Calculated properties

Calculations on GeSb<sub>2</sub>Se<sub>4</sub> (space group R-3m) with optB86b-vdW (remark: doubtful) yield a density of states within about 0.2 eV of the Fermi energy of 0.233 states/eV per atom.
Calculations on Hg3AsSe4I (space group P63mc) (at 1.5 GPa) with PBEsol yield a V/N of 27 Å3/atom.
With PBE+D3(BJ), we obtain for S<sub>3</sub>TeW<sub>2</sub> (space group Imm2) (+1.2% biaxial strain parallel to (010)) a direction-averaged hole mass m<sub>h</sub> (harmonic mean) of 1.933 m0, an energy difference ΔE with respect to the unstrained lattice of 4.229 meV atom⁻¹ and a direction-averaged in-plane stress σ<sub>ip</sub> (positive for tension) of 2.920 GPa.
Calculations on GeNiPtSi (space group Pmn2<sub>1</sub>) (+0.8% biaxial strain parallel to (100)) with LDA yield a density of states within about 0.2 eV of the Fermi energy of 0.288 states/eV per atom, an energy difference ΔE with respect to the unstrained lattice of 1.007 meV atom⁻¹ and a direction-averaged in-plane stress σ<sub>ip</sub> (positive for tension) of 1.519 GPa.